Computed values

| compound | space group | case | functional | remark | result |
|---|---|---|---|---|---|
| substitutional defect Fe_Hf in an unsupported 1T-HfS₂ sheet one monolayer thick | - | - | HSE06 | such values missed their lab check | transition level above valence band (+1/0) 0.16 eV; transition level below conduction band (+1/0) 2.02 eV; transition level relative to the vacuum level (+1/0) -6.90 eV; transition level above valence band (0/-1) 0.50 eV; transition level below conduction band (0/-1) 1.68 eV; transition level relative to the vacuum level (0/-1) -6.56 eV |
| excess Ru atom in non-crystalline Ta₃N₅ | - | ensemble mean over amorphous models, lowest-energy site in each | PBEsol on r2SCAN geometries | not checked against measurements; a learned potential made the glass | transition level above valence band (+4/+3) 0.20 eV; transition level above valence band (+3/+2) 0.48 eV |
| c-boron arsenide | - | antisite As on the B sublattice adjacent to H in an interstitial position, minimum-energy configuration at every charge state | r2SCAN | not checked against measurements | transition level above valence band (0/-1) 1.31 eV; pressure coefficient of the transition level's height above the valence band (0/-1) 1 meV/GPa; pressure coefficient of the transition level's depth below the conduction band (0/-1) -8 meV/GPa |
| freestanding monolayer 2H-MoTe₂ with N₂ at the Te site | - | - | rev-vdW-DF2 | such values missed their lab check | transition level above valence band (+2/+1) -0.26 eV; transition level below conduction band (+2/+1) 1.36 eV; transition level relative to the vacuum level (+2/+1) -5.34 eV; transition level above valence band (+1/0) 0.32 eV; transition level below conduction band (+1/0) 0.79 eV; transition level relative to the vacuum level (+1/0) -4.76 eV |
| ZrO2 | P42/nmc | C on Zr's site | G₀W₀@r2SCAN + r2SCAN relaxation energies | the host's gap may be too narrow; the carriers probably lie mostly on the host's atoms; not converged with the cell's size; not checked against measurements | transition level above valence band (+4/+2) 1.42 eV |
| HfSiO4 | I41/amd | vacancy of O, net spin 0 μB at charge -2 and 1 μB at charge -3 | HISS | the spin is unsure; this method missed its lab check | transition level above valence band (-2/-3) 7.54 eV; transition level below conduction band (-2/-3) 0.67 eV |
| low-density a-InGaZnO₄ (5.53 g/cm³) with interstitial O | - | per-site values, averaged | r2SCAN | a learned potential made the glass; not checked against measurements, and a related check on crystals missed | transition level above valence band (0/-2) 0.43 eV |
| β-Ga2O3 | C2/m | Au on Ga's site, in its lowest form at each charge | HSE06 | not checked against measurements | transition level above valence band (+1/0) 1.98 eV; pressure coefficient of the transition level's height above the valence band (+1/0) 17 meV/GPa; pressure coefficient of the transition level's depth below the conduction band (+1/0) 30 meV/GPa |
| YAl₃N₄ | Cm, No. 8 | W incorporated on the Al sublattice, ordered compound, not a random alloy, Wyckoff site 2a, 4 × N at d_avg = 1.96 Å | HSE06 | not converged with the cell's size; spin-orbit coupling matters here, and is left out; less sure for a partly filled d or f shell; a charge may not be stable; the host's gap may be too narrow | transition level above valence band (+1/0) 2.81 eV; transition level below conduction band (+1/0) 0.93 eV |
| excess Co atom in non-crystalline CaMgSi₂O₆ | - | ensemble mean over amorphous models, lowest-energy site in each | r2SCAN+rVV10 on r2SCAN geometries | not checked against measurements; a learned potential made the glass | transition level above valence band (+3/+2) 0.45 eV; transition level above valence band (+2/+1) 2.85 eV; transition level above valence band (+1/0) 3.40 eV; transition level above valence band (0/-1) 3.90 eV |
| 1T-SnS₂ (monolayer, free-standing), defect: F adatom | - | - | r2SCAN+rVV10 | the same atoms are lower as another defect; such values missed their lab check | transition level above valence band (+1/-1) 1.05 eV; transition level below conduction band (+1/-1) 0.90 eV; transition level relative to the vacuum level (+1/-1) -6.06 eV |
| 4H-silicon carbide | - | Rh incorporated on the Si sublattice, at the h site of Si, total magnetic moment 0 μ_B for q = +1 and 1 μ_B for q = 0 | r2SCAN | this method missed its lab check | transition level above valence band (+1/0) 1.27 eV; transition level below conduction band (+1/0) 1.33 eV |
| w-aluminum nitride | - | Fe in an interstitial position | r2SCAN with HSE06 band edges | a lower state may be missing; less sure for a partly filled d or f shell; the host's gap may be too narrow | transition level above valence band (+2/+1) 2.40 eV; transition level below conduction band (+2/+1) 3.19 eV; transition level above valence band (+1/0) 3.79 eV; transition level below conduction band (+1/0) 1.81 eV |
| diamond cubic silicon | - | Be at a substitutional site, minimum-energy configuration at every charge state | HSE06 | - | transition level above valence band (-1/-2) 0.41 eV; pressure coefficient of the transition level's height above the valence band (-1/-2) -6 meV/GPa; pressure coefficient of the transition level's depth below the conduction band (-1/-2) -12 meV/GPa |
| molybdenite (molybdenum disulfide) | P6₃/mmc, No. 194 | Sr incorporated on the Mo sublattice | r2SCAN+rVV10 with HSE06 band edges | a lower state may be missing | transition level above valence band (-1/-2) 0.94 eV; transition level below conduction band (-1/-2) 0.54 eV |
| cubic calcium fluoride | - | P incorporated on the F sublattice | DD-RSH-CAM | the host's gap may be too wide | transition level above valence band (+4/+2) 6.86 eV; transition level below conduction band (+4/+2) 6.48 eV; transition level above valence band (+2/+1) 7.38 eV; transition level below conduction band (+2/+1) 5.96 eV; transition level above valence band (+1/0) 8.11 eV; transition level below conduction band (+1/0) 5.23 eV |
| monoclinic hafnium oxide | - | Sn incorporated on the Hf sublattice, spin-polarized, total moment 1 μB at charge state -1 and 0 μB at charge state -2 | HISS | one charge is never the lowest (negative U); this method missed its lab check | transition level above valence band (-1/-2) 5.04 eV; transition level below conduction band (-1/-2) 1.53 eV |
| B-niobium pentoxide | - | Ta in an interstitial position | DD-RSH-CAM | a lower state may be missing; spin-orbit coupling matters here, and is left out; less sure for a partly filled d or f shell; an unsure finite-size correction; the guest may have taken a host atom's site; this method missed its lab check | transition level above valence band (+5/+3) 4.09 eV; transition level below conduction band (+5/+3) 0.88 eV |
| h-BN (monolayer, free-standing), defect: Cu_N | - | - | dielectric-dependent range-separated hybrid r2SCAN | such values missed their lab check | transition level above valence band (+2/+1) 0.49 eV; transition level relative to the vacuum level (+2/+1) -7.36 eV; transition level above valence band (+1/0) 2.85 eV; transition level relative to the vacuum level (+1/0) -4.99 eV; transition level above valence band (0/-1) 6.26 eV; transition level relative to the vacuum level (0/-1) -1.58 eV |
| O-site Cl in free-standing BiOCl single layer | - | - | HSE06 | the same atoms are lower as another defect; such values missed their lab check | transition level above valence band (+1/0) 3.05 eV; transition level below conduction band (+1/0) 0.72 eV; transition level relative to the vacuum level (+1/0) -5.13 eV; transition level above valence band (0/-1) 3.60 eV; transition level below conduction band (0/-1) 0.17 eV; transition level relative to the vacuum level (0/-1) -4.58 eV |
| nitrogen-on-oxygen substitutional defect in amorphous indium-gallium-zinc oxide (In:Ga:Zn molar ratio of 2:1:1) | - | O site with Zn–O = 1.97 Å and In–O = 2.16, 2.18, 2.26 Å before defect formation | r2SCAN | a learned potential made the glass; not checked against measurements, and a related check on crystals missed; one site in one model | transition level above valence band (+1/-1) 0.50 eV |
| added Co atom in a-SiCN:H (H content 39 at.%) | - | ensemble mean over amorphous models, lowest-energy site in each | DD-PBE0 on r2SCAN geometries | not checked against measurements; the glass is a bond-switching model; an electronic state is unsure; this method may prefer other sites | transition level above valence band (0/-1) 4.10 eV |
| nitrogen-on-oxygen substitutional defect in amorphous indium-gallium-zinc oxide (In:Ga:Zn molar ratio of 1:3:2) | - | O site originally coordinated by two Ga at 1.82 and 1.83 Å and one Zn at 1.99 Å | r2SCAN | a learned potential made the glass; not checked against measurements, and a related check on crystals missed; one site in one model | transition level above valence band (+1/-1) 0.69 eV |
| Si2ON2 | Cmc21 | K on Si's site | G₀W₀@r2SCAN + r2SCAN relaxation energies | the host's gap may be too narrow; the carriers probably lie mostly on the host's atoms; a doubtful quasiparticle; not converged with the cell's size; not checked against measurements | transition level above valence band (+2/+1) 1.45 eV |
| an extra Ru atom in amorphous SiO2 with one OH group to six Si | - | mean over cells' lowest sites | r2SCAN+rVV10 on r2SCAN geometries | not checked against measurements; the glass is a bond-switching model | transition level above valence band (+2/+1) 1.61 eV; transition level above valence band (+1/0) 3.24 eV; transition level above valence band (0/-1) 4.61 eV |
| alpha-quartz silica | - | As incorporated on the Si sublattice, spin-polarized, total moment 0 μB at charge state +1 and 1 μB at charge state 0 | HISS | one charge is never the lowest (negative U); this method missed its lab check | transition level above valence band (+1/0) 5.35 eV; transition level below conduction band (+1/0) 3.62 eV |
| Ge on Se's site in free-standing monolayer GeSe (puckered) | - | - | r2SCAN+rVV10 with spin–orbit coupling | the same atoms are lower as another defect; such values missed their lab check | transition level above valence band (+1/0) -0.19 eV; transition level below conduction band (+1/0) 1.76 eV; transition level relative to the vacuum level (+1/0) -5.16 eV; transition level above valence band (0/-1) 1.03 eV; transition level below conduction band (0/-1) 0.54 eV; transition level relative to the vacuum level (0/-1) -3.94 eV |
| anatase (titanium dioxide) | - | Co in an interstitial position | HSE06 | a lower state may be missing; less sure for a partly filled d or f shell; the host's gap is unsure; this method missed its lab check | transition level above valence band (+4/+3) 0.90 eV; transition level below conduction band (+4/+3) 2.78 eV; transition level above valence band (+3/+2) 2.03 eV; transition level below conduction band (+3/+2) 1.65 eV |
| zinc blende SiGe | F4̄3m, No. 216 | B incorporated on the Si sublattice adjacent to a Ge vacancy, ordered alloy, total magnetic moment 0 μB for q = -1 and 1 μB for q = -2 | HISS | the same atoms are lower as another defect; the spin is unsure; the pair isn't bound at some charges; this method missed its lab check | transition level above valence band (-1/-2) 1.12 eV; transition level below conduction band (-1/-2) 0.23 eV |
| rutile SnO2 | P42/mnm | interstitial P | DD-RSH-CAM + a hydrogenic model with r2SCAN's band mass | a lower state may be missing; the host's gap may be too wide; this method missed its lab check | transition level above valence band (+3/+2) 3.92 eV; transition level below conduction band (+3/+2) 0.22 eV; transition level above valence band (+2/+1) 4.04 eV; transition level below conduction band (+2/+1) 0.10 eV; transition level above valence band (+1/0) 4.12 eV; transition level below conduction band (+1/0) 0.03 eV |
| zinc blende aluminum arsenide | - | W in an interstitial position | r2SCAN with HSE06 band edges | a lower state may be missing; spin-orbit coupling matters here, and is left out; less sure for a partly filled d or f shell; a charge may not be stable; an unsure finite-size correction | transition level above valence band (+3/+2) 0.05 eV; transition level below conduction band (+3/+2) 2.04 eV |
| alpha-aluminum fluoride | - | C incorporated on the F sublattice | DD-RSH-CAM | the host's gap may be too wide | transition level above valence band (+3/+2) 6.65 eV; transition level below conduction band (+3/+2) 8.86 eV; transition level above valence band (+2/+1) 7.01 eV; transition level below conduction band (+2/+1) 8.50 eV; transition level above valence band (+1/0) 8.04 eV; transition level below conduction band (+1/0) 7.48 eV |